HSE06 on r²SCAN geometries run on a-In-Ga-O (cation ratio In:Ga = 1:5), Ga atom (bonded to 4 O at 1.82 to 1.87 Å) (the 2nd highest in coupling of 3 such), melt-quench model no. 4, without defects (remark: such values missed their lab check; a learned potential made the glass) finished: quadrupole coupling C_Q of ⁷¹Ga = 16.9 MHz
harmonic transition-state theory on rev-vdW-DF2 run on the reaction HCHO* → CH2* + O* on Ru(0001) precovered with 1.9 (MeCp) per nm², 1.59 nm² cell (remark: this method missed its lab check on clean surfaces' barriers; any barrier to entering the layer is left out) finished: log10 of the reaction probability per collision from the gas (300 °C, if the layer doesn't block it) = 0.0